First-principles data

[HSE06 hybrid DFT] RhCoAl2 intermetallic [Fm-3m], (110) slab, d_slab = 12.3 Å: density of states within about 0.2 eV of the Fermi level = 0.251 states/eV per atom
[HSEsol+SOC] Bi2VSbO8 [I-4]: transverse speed of sound in a polycrystal = 1.893 km/s, elastic Debye temperature = 272.9 K
[DFT-LDA] Sc5CoAg4 intermetallic [P4/mmm], (110) slab, d_slab = 4.6 Å (remark: doubtful): magnetic moment = 0.00 μB per atom
[r²SCAN+rVV10] Zn5S2SeTe2 [Cm] (remark: doubtful): hole mass (harmonic mean over directions) = 0.301 m_e
[SOGGA] Ti6CSb2 [Fm-3m] (remark: doubtful: it includes the strain energy of another functional's geometry): formation energy = -0.57 eV per atom
[DFT (PBEsol)] SrLaAgS2Te [Cmcm], point defect Bi_Te, 25% Bi-doped (remark: doubtful: the k-mesh, or the interpolation on it, may be too coarse): net spin moment of the cell = 0.189 μB, largest spin moment on one atom = 0.047 μB
[TASK] TiTcCoSn intermetallic [F-43m]: density of states within about 0.2 eV of the Fermi level = 0.192 states/eV per atom, mean Fermi velocity = 1.748 10⁵ m/s
[DFT (PBEsol)] MgSn2HgTe4 (magnesium tin mercury telluride) [P2/m], point defect Li_i^{×}, calculated in a cell of 32 atoms: density of states within about 0.4 eV of the Fermi level = 0.300 states/eV per atom
[vdW-DF-cx] FeCu2Al2In2 intermetallic [F222]: density of states within about 0.4 eV of the Fermi level = 0.560 states/eV per atom, spin polarisation near the Fermi level = -50.27 %, largest spin moment on one atom = 1.411 μB
[HSE06 hybrid DFT] Zn3Se2Te [P3m1], point defect P_Se (site 1 of 2), 1/8 substitution: calculated widest gap near the Fermi level = 1.814 eV, calculated gap between filled and empty levels = 0.000 eV
[r2SCAN meta-GGA] Ca2Ni3GaSi4 (calcium nickel gallium silicide) [C222], point defect Ag_Ni (4-fold site), 1/9 substitution: lattice constant a = 5.648 Å, lattice constant b = 5.654 Å, lattice constant c = 9.920 Å, mean distance from the doped site to its 4 nearest neighbours = 2.640 Å, change in volume per atom = 2.123 %
[r2SCAN meta-GGA] MoTlOI4 [C2], sheet, 2 layers (remark: not the ground state): largest spin moment on one atom = 0.477 μB
[HSEsol] cubic calcium difluoride, (311) slab, d_slab = 9.8 Å: calculated smallest direct gap = 7.842 eV; vs measured: bulk CaF2 (fluorite, Fm-3m): smallest direct gap = 11.7 eV (single crystal, Γ15-Γ1 interband transition, above exciton peak, reflection spectra)
[r2SCAN meta-GGA] InGaSSe, point defect Pb_Ga in a sheet, 1/9 substitution: net spin moment of the cell = 1 μB, largest spin moment on one atom = 0.119 μB
[DFT (PBEsol)] NbPd6Cu intermetallic [P4/mmm], point defect Cu_Pd^{×} (next to 4 Cu and 8 Pd), calculated in a cell of 32 atoms: density of states within about 0.4 eV of the Fermi level = 0.702 states/eV per atom
[HSE06 hybrid DFT] In3GaAl4As8 (indium gallium aluminum arsenide) [Pm], point defect Vac_As^{×} (site 8 of 8), 32-site supercell, all Δμ = 0 relative to the elemental phases (remark: doubtful: it includes the strain energy of another functional's geometry): formation energy = 3.42 eV
[DFT-LDA] Ti2Fe [I4/mmm], (110) surface, 6.3 Å film: work function = 4.14 eV
[r2SCAN meta-GGA] Sc3Au2Zn4 intermetallic [C2/m]: formation energy = -0.59 eV per atom
[DFT (PBEsol)] Fe6AlSi5 [Immm], (001) surface, 17.5 Å film: surface energy = 2.34 J/m²
[r2SCAN meta-GGA] TaNb2Mo3 intermetallic [Cmmm], (010) slab, d_slab = 9.2 Å: surface energy = 2.61 J/m²
[r2SCAN meta-GGA] Nb2Co3Cu [Ama2], (010) surface, 8.2 Å film: surface energy = 2.51 J/m²
[HSE06 hybrid DFT] InNbO3 (indium niobium oxide), 2D form: electron affinity = 2.77 eV
[BEEF-vdW] ScAgTe2 [P-421m], (100) surface, 13.4 Å film: ionization energy = 5.47 eV
[HSE06 hybrid DFT] LiTl intermetallic [Pm-3m], (110) slab, d_slab = 16.9 Å (remark: doubtful: it includes the strain energy of another functional's geometry): surface energy = 0.56 J/m²
[HSE06 hybrid DFT] Ga4BAs5 [I-4], Ge substituting for As (next to 4 Ga), 1 in 15 (remark: doubtful: it includes the strain energy of another functional's geometry): substitution energy = 1.82 eV
[EAM (force field)] PtAg2 intermetallic [P2/m], (001) slab, d_slab = 12.3 Å: surface energy = 1.59 J/m²
[mBEEF] Ni6SnTe2 (nickel tin telluride) [I4mm]: density of states within about 0.2 eV of the Fermi level = 0.610 states/eV per atom
[r2SCAN meta-GGA] Ta [P63/mmc], (0001) surface, 5.0 Å film: density of states within about 0.2 eV of the Fermi level = 1.536 states/eV per atom
[vdW-DF-cx] CoNi2Al4 intermetallic [R-3m], (0001) slab, d_slab = 19.4 Å (remark: doubtful: it includes the strain energy of another functional's geometry): surface energy = 1.97 J/m²
[r²SCAN+SOC] La2Rh3AuGa4 intermetallic [P-4m2], point defect Vac_Ga^{×} (site 1 of 3), 30-site supercell, all Δμ = 0 relative to the elemental phases (remark: doubtful: it includes the strain energy of another functional's geometry): formation energy = 1.58 eV
[optB88-vdW] TaRuPd2 intermetallic [P4/mmm], point defect Nb_Ta, 1/8 substitution: density of states within about 0.4 eV of the Fermi level = 0.679 states/eV per atom
[r²SCAN+rVV10] Ba2SrPbSe4 (barium strontium lead selenide) [P2/m], point defect Vac_Se^{×} (next to 3 Ba, 1 Pb and 2 Sr), 32-site supercell, all Δμ = 0 relative to the elemental phases: formation energy = 4.55 eV